Computed values

Task: estimate the LAK on r2SCAN geometries result for a Ga atom (with a share of the trapped electrons; neighbours O at 1.86, 1.98 and 2.09 Å; nearest metal Zn at 2.53 Å; 1.61 Å from the defect) at an O vacancy (charge 0; the missing O was bonded to 2 Ga and 1 Zn; nearest metals Zn at 1.4 Å, Ga at 1.6 Å, Ga at 2.6 Å, Ga at 3.2 Å and Zn at 3.5 Å) in InGaZnO₄ (amorphous, quench rate = 3 K/ps) (remark: such values missed their lab check; a learned potential made the glass).
Answer: quadrupole coupling C_Q of ⁷¹Ga -30.9 MHz and field-gradient asymmetry η 0.81

Q: What does HSE06 ΔSCF on r2SCAN+rVV10 geometries give for a C atom (in C3H9OSi; bonded to 3 H and O) of the adsorbed product of the step O-SiMe3* + H2O2 → O-SiMe2(OMe)* + H2O (earlier: SiMe3(NMe2) binds at O-H and loses NMe2 as HNMe2) on (101)-oriented α-cristobalite SiO₂ with a single-silanol surface concentration of 4.9 × 10¹⁴ cm⁻² (coverage 0.61 per nm²) (remark: its lab check passed, but had no case like this; the product may have lower forms)?
A: The core-level C 1s binding energy (from the vacuum level of the adsorbate-free surface, calibrated to one measured line) is 292.25 eV.